Calculated properties

I41/amd Sn(100) on P41212 MgAs4(101)
functional: r2SCAN+rVV10
shortest distance across: 2.70 Å
interface dipole: -0.20 eV